Simulation summary

Within r2SCAN+U, the Bi 4f7/2 XPS peak of bismuth manganese vanadium oxide (BiMnVO₅) in P1̄ is found to have an EB referred to the valence-band maximum (VBM) of 157.98 eV.
NaCdPO4 in Pnma was studied in r2SCAN meta-GGA, where its convex hull distance ΔE_hull equals 0.0 meV per atom, its cohesive energy (E_coh) equals 4.63 eV per atom and its crystal density equals 4.29 g/cc.
Within r2SCAN+rVV10, ZnB₂C₈N₈ in P3̄m1 is found to have an rms thermal displacement of Zn atoms parallel to c at 298 K of 0.150 angstrom, a 298 K rms displacement ⟨u_⊥c²⟩^(1/2) of zinc atoms of 0.129 angstrom, an rms thermal displacement of B atoms parallel to c at 298 K of 0.129 angstrom, a 298 K rms displacement ⟨u_⊥c²⟩^(1/2) of boron atoms of 0.133 angstrom, an rms thermal displacement of C atoms parallel to c at 298 K of 0.144 angstrom and a 298 K rms displacement ⟨u_⊥c²⟩^(1/2) of carbon atoms of 0.150 angstrom.
Sr₄OI₆ in P6₃mc was studied in r2SCAN+rVV10 (remark: without LO-TO splitting), where its highest-frequency Γ mode without LO–TO splitting equals 342 1/cm.